DFT results

PW6B95-D3(BJ)//ωB97X-D3(BJ) predicts that the reactant complex for gas-phase oxidative addition of SiH₂Cl₂ to CoCl₂ to give Co(SiH₂Cl)Cl₃ (2S + 1 = 4) (remark: not checked against measurements) has a ΔH_298 with respect to the isolated reactants of -38.9 kJ mol⁻¹.

rev-vdW-DF2//r²SCAN+rVV10 gives the ligand transfer F* + ZrCl4 → Cl* + ZrFCl3, which hands Cl to a top Zn atom (originally bonded to 4 F and 1 O) on fluorinated wurtzite ZnO(10-10), with 11.9 F per nm² (1.34 nm² cell) (remark: not checked against measurements; other bonds change too; the surface is metastable, as it has a lower form) a ΔE_ads before reaction (negative if bound) of -1.69 eV.